Simulation summary

Q: What does DFT (PBEsol) give for the band of the Hf-O stretch of O bonded to C and Hf (mixed with the skeletal bend at O bonded to C and Hf; rock of CH3 bonded to C; the higher in wavenumber of 2 such; one mode per cell) at the reacting site after the step O-H* + Hf(OEt)4 → O-Hf(OEt)3* + EtOH on α-cristobalite SiO2(101) with 4.9 single silanols per nm² (1.6 nm² cell) (remark: not checked against measurements; the product may have lower forms; rough, from few k-points)?
A: The in-plane infrared intensity I$_{x}$ + I$_{y}$ per cell is 130 km/mol.

Task: estimate the rev-vdW-DF2 result for the band of the bend of SiH bonded to three Si (2 modes per cell) at the reacting site after the step GeH4(g) → GeH3* + H* (at neighbouring atoms of two dimers in one row (bare Si and bare Ge)) on bare Si(001)-2×1 (2.4 nm² cell) (remark: not checked against measurements; the product may have lower forms).
Answer: infrared intensity per cell for polarization perpendicular to the surface 0.1 km/mol

Q: What does DFT (PBEsol) give for the band of the bend of OH bonded to two Al and Ru (the 3rd highest in wavenumber of 3 such; 2 modes per cell) at the reacting site after the step O-H* + Ru(EtCp)2 → O-Ru(EtCp)* + EtCpH on hydroxyl-terminated α-Al$_{2}$O$_{3}$(0001) (15.3 μ-OH/nm²) (1.4 nm² cell) (remark: not checked against measurements; the product may have lower forms)?
A: The infrared intensity per cell for polarization perpendicular to the surface is 41 km/mol.

Q: What does rev-vdW-DF2 give for the band of the scissor of CH2 bonded to C and Ir (one mode per cell) at the reacting site after the step Ru(EtCp)2 → C14H17Ru* + H* (Ru(EtCp)2 dissociates at a C-H bond of an ethyl's CH3) on Ir(111) covered by a quarter monolayer of fcc-hollow O in a (2×2) structure (1.0 nm² cell) (remark: not checked against measurements; the product may have lower forms)?
A: The infrared intensity per cell for polarization perpendicular to the surface is 0.0 km/mol.

Task: estimate the rev-vdW-DF2 result for the band of the symmetric C-H stretch of CH3 bonded to C (2 modes per cell) at the reacting site after the step Ru(dmbd)(CO)3 → Ru(dmbd)(CO)2* + CO (dmbd = 2,3-dimethylbutadiene) on β-Si3N4(0001) with 6.0 NH2 and 6.0 NH per nm² (1.5 nm² cell) (remark: not checked against measurements; the product may have lower forms).
Answer: infrared intensity per cell for polarization perpendicular to the surface 13 km/mol

Task: estimate the DFT (PBEsol) result for the band of the Mo-O stretch of O bonded to Mo (the higher in wavenumber of 2 such; one mode per cell) at the reacting site after the step O-H* + MoOCl4 → O-MoOCl3* + HCl on hydroxylated monoclinic HfO2(-111), with 2.3 terminal OH and 2.3 bridging OH per nm² (1.3 nm² cell) (remark: not checked against measurements; other bonds also changed, which the equation doesn't show; the product may have lower forms; rough, from few k-points).
Answer: in-plane infrared intensity I$_{x}$ + I$_{y}$ per cell 40 km/mol

Task: estimate the r²SCAN+rVV10 result for the band of the bend of CH bonded to two C and Rh (mixed with the C-C stretch of CH bonded to two C and Rh; the 4th highest in wavenumber of 6 such; one mode per cell) at the reacting site after the step RuCp2 → Ru(C5H5)* + C5H5* on clean (111) surface of rhodium (1.0 nm² cell) (remark: not checked against measurements; the product may have lower forms).
Answer: infrared intensity per cell for polarization perpendicular to the surface 0.0 km/mol

Task: estimate the rev-vdW-DF2 result for the band of the bend of OH bonded to Ga and Hf (the higher in wavenumber of 2 such; one mode per cell) at the reacting site after the step O-H* + HfCl4 → O-HfCl3* + HCl on amorphous InGaZnO4 with 6.9 OH per nm² (1.2 nm² cell) (remark: not checked against measurements; one small patch, and a learned potential made the glass; the product may have lower forms).
Answer: infrared intensity per cell for polarization perpendicular to the surface 62 km/mol